compound & symmetry & system & functional & remark & result \\
\hline
gas-phase dissociation NbCl4(OiPr)⁺ → NbCl4⁺ + OiPr & - & - & ωB97M-V//ωB97X-D3(BJ) & not checked against measurements; the ion is at best metastable & 0 K dissociation energy 1.66 eV \\
bare (10-10)-oriented AlN surface & - & ordered monolayer of the thiol C7H8S (R-SH → RS* + H*, R = benzyl, H* on a surface anion), packing density 3.24 molecules/nm², 1 per supercell & optB88-vdW on rev-vdW-DF2 geometries & this kind of calculation missed its lab check; such changes were mostly too negative & change in work function after coating, taken as the vacuum-level step with band bending neglected -0.73 eV \\
diamond cubic Si & Fd-3m & B on Si's site next to Pt on Si's site, net spin 1 μB at charge 0 and 0 μB at charge -1 & r2SCAN & from an extrapolated curve; such barriers missed their lab check, and real ones can be far lower & classical electron capture barrier at charge 0 from the configuration coordinate diagram 0.06 eV; height of the crossing point above the initial-state minimum in the configuration coordinate diagram, hole capture at q = -1 1.03 eV \\
Cl diffusion along the symmetric tilt grain boundary of hcp Ru with boundary plane (11-21) and tilt axis [1-100] & - & - & PBEsol & the same calculation in r2SCAN missed its lab check & [1-100] diffusion activation energy, migration plus any defect formation 3.20 eV; [11-2-6] diffusion activation energy, migration plus any defect formation 3.31 eV; minimum activation energy over directions, referenced to bulk diffusion -0.87 eV; activation energy in the easiest direction minus the bulk value, plus the segregation energy -2.01 eV \\
cubic Y2O3 & - & Ni on the Y site, charge 0, spin 1/2, on the Y site with 6 O at a mean 2.28 Å, about Ci symmetry, nucleus: Y with 6 O at 2.23 to 2.34 Å, 3.96 Å from the atom with the most spin, mean of 2 alike & PBEsol on HSE06 geometries & hardly checked against measurements for such a metal; the isotropic part lacks core polarization & isotropic part of the ⁸⁹Y hyperfine tensor -0.08 MHz; ⁸⁹Y dipolar hyperfine coupling constant T (A∥ = A_iso + 2T) 0.04 MHz \\
O vacancy with added NH near the interface of amorphous HfO2 on amorphous In2O3 & - & a-HfO2 side of interface 1, d = 2.0 Å & HSE06 & one site in one model; the passivant doesn't stay bonded at the defect; the defect moves or rebonds away from this site; a nearby site is lower; a lower state of another sort isn't counted; includes a wider rearrangement of the stack; this method missed its lab check & +6/+4 CTL referenced to the VBM of amorphous In2O3 1.23 eV \\
zinc-blende SiC & - & Fe on the Si site, 3C polytype, charge -1, spin 5/2, about Td symmetry, nucleus: Fe with 4 C at 2.00 to 2.01 Å, part of the defect and with the most spin & r2SCAN on HSE06 geometries & transition-metal guests' couplings missed their lab check; the orbital term is left out, and may be large & isotropic ⁵⁷Fe hyperfine coupling constant A_iso -6.09 MHz; iron-57 axial hyperfine constant (A∥ − A_iso)/2 0.00 MHz \\
gas-phase oxidative addition Mo(EtCp)2 + H2O → MoH(EtCp)2(OH) & - & - & r2SCAN-D4//ωB97X-D3(BJ) & the same calculation in ωB97M-V missed its lab check on transition metals' reaction enthalpies & molar reaction enthalpy Δ_rH at T = 298 K -113.2 kJ/mol \\